{"formula": "Al2NbVO8", "sg": "F-43m", "case": "1/1 SL", "xc": "MS2", "remark": "doubtful: it includes the strain energy of another functional's geometry", "E_f [eV atom⁻¹]": -2.54}
{"formula": "Sc6AsPS4", "sg": "Pmmn", "case": "2/2 SL", "xc": "DFT (PBEsol)", "E_f [eV atom⁻¹]": -1.85}
{"formula": "ordered Cd0.5Hg0.5S", "sg": "R-3m", "xc": "r2SCAN+rVV10", "remark": "doubtful: it includes the strain energy of another functional's geometry", "E_f [eV atom⁻¹]": -0.42}
{"formula": "WV2Re2Al", "sg": "Pm", "case": "2/2 SL", "xc": "r2SCAN+SOC", "E_f [eV atom⁻¹]": -0.06}
{"formula": "6R-tantalum disulfide", "sg": "R3m", "measured": "TaS2 (phase not stated): formation enthalpy = -84.6 kcal/mol, or -1.22 eV/atom (298 K)", "xc": "r2SCAN+D3(BJ)", "E_f [eV atom⁻¹]": -1.28}
{"formula": "BaSrMg2P2H2", "sg": "P3m1", "case": "2 + 2 superlattice", "xc": "PET-OMat-S (machine-learned potential)", "E_f [eV atom⁻¹]": -0.79}
{"formula": "ZnHg2TeSe2", "sg": "Cmc21", "xc": "SG4", "E_f [eV atom⁻¹]": -0.27}
{"formula": "AlB2 (aluminum diboride)", "sg": "P6/mmm", "measured": "formation enthalpy = -16 kcal/mol (298 K)", "xc": "hybrid DFT (HSE06)", "remark": "doubtful: it includes the strain energy of another functional's geometry", "E_f [eV atom⁻¹]": -0.05}
{"formula": "MoWBC2", "sg": "Imm2", "case": "1/1 SL", "xc": "PET-MAD-S 1.6 (machine-learned potential)", "E_f [eV atom⁻¹]": 0.25}
{"formula": "ZrTaNbN", "sg": "P21/m", "case": "2 + 2 superlattice", "xc": "DFT (PBEsol)", "E_f [eV atom⁻¹]": -0.95}
{"formula": "Li2Lu2Pd2SiGe", "sg": "P3m1", "case": "3/3 SL", "xc": "TPSS", "remark": "doubtful: it includes the strain energy of another functional's geometry", "E_f [eV atom⁻¹]": -0.75}
{"formula": "InSeH", "sg": "Pm", "xc": "rev-vdW-DF2", "E_f [eV atom⁻¹]": -0.31}
{"formula": "CoIr2Si2", "sg": "P-3m1", "xc": "DFT (r2SCAN)", "E_f [eV atom⁻¹]": -0.58}
{"formula": "Cs2MnCdBr6", "sg": "P-6m2", "case": "2/2 SL", "xc": "hybrid DFT (HSE06)", "remark": "not the ground state", "E_f [eV atom⁻¹]": -1.57}
{"formula": "RbCuC2", "sg": "P42/mmc", "xc": "MS-PBEl", "E_f [eV atom⁻¹]": 0.25}
{"formula": "PbZr3", "sg": "I4/mmm", "xc": "hybrid DFT (HSE06)", "remark": "doubtful: it includes the strain energy of another functional's geometry", "E_f [eV atom⁻¹]": -0.21}
{"formula": "D022 NbPd3", "sg": "I4/mmm", "xc": "BEEF-vdW", "remark": "doubtful: it includes the strain energy of another functional's geometry", "E_f [eV atom⁻¹]": -0.37}
{"formula": "Zn2HfSnO6", "sg": "R3", "case": "1/1 SL", "xc": "DFT (r2SCAN)", "E_f [eV atom⁻¹]": -2.37}
{"formula": "Pt2Ge2TeSe", "sg": "P21", "case": "4/4 SL", "xc": "DFT (PBEsol)", "E_f [eV atom⁻¹]": -0.52}
{"formula": "NaNbO3 (sodium niobate)", "sg": "Pm-3m", "measured": "NaNbO3 (Pbcm): formation enthalpy = -1315.9 kJ/mol (298 K)", "xc": "SevenNet-0 (machine-learned potential)", "E_f [eV atom⁻¹]": -2.42}
{"formula": "Mo3Mg", "sg": "Pm-3n", "xc": "BLYP", "remark": "doubtful: it includes the strain energy of another functional's geometry", "E_f [eV atom⁻¹]": 0.20}
{"formula": "Ti2Sb", "sg": "P63/mmc", "xc": "DFT (r2SCAN)", "E_f [eV atom⁻¹]": -0.41}
{"formula": "PbFCl-type lanthanum fluoride selenide", "xc": "SevenNet-l3i5 (machine-learned potential)", "E_f [eV atom⁻¹]": -3.02}
{"formula": "Ba2CPNBr2", "sg": "Cm", "xc": "DFT (r2SCAN)", "E_f [eV atom⁻¹]": -1.54}
{"formula": "CaMgZn2O2S2", "sg": "P3m1", "case": "2 + 2 superlattice", "xc": "hybrid DFT (HSE06)", "E_f [eV atom⁻¹]": -1.78}
{"formula": "MoCr5", "sg": "Cmmm", "xc": "DFT (r2SCAN)", "remark": "doubtful: a missing or small moment may come from starting with too little spin, or none", "E_f [eV atom⁻¹]": 0.29}
{"formula": "phi-AgIn2", "sg": "I4/mcm", "xc": "DFT (LDA)", "remark": "doubtful: it includes the strain energy of another functional's geometry", "E_f [eV atom⁻¹]": -0.04}
{"formula": "Ti2Fe4AlGa", "sg": "Pmma", "case": "2 + 2 superlattice", "xc": "PET-OMat-S (machine-learned potential)", "E_f [eV atom⁻¹]": -0.35}
{"formula": "CV2", "sg": "P-3m1", "measured": "CV2 (β, hexagonal, P63/mmc): formation enthalpy = -147.4 kJ/mol, or -0.5092 eV/atom (298 K)", "xc": "MS2", "remark": "doubtful: it includes the strain energy of another functional's geometry", "E_f [eV atom⁻¹]": -0.47}
{"formula": "CoNi3Se4", "sg": "P-43m", "xc": "DFT (PBEsol)", "E_f [eV atom⁻¹]": -0.28}
{"formula": "Y2CSe", "sg": "R3m", "xc": "hybrid DFT (HSE06)", "E_f [eV atom⁻¹]": -1.32}
{"formula": "α-molybdenum diboride", "sg": "P6/mmm", "measured": "formation enthalpy = -96.2 kJ/mol (hexagonal, 298 K)", "xc": "DFT (r2SCAN)", "E_f [eV atom⁻¹]": -0.27}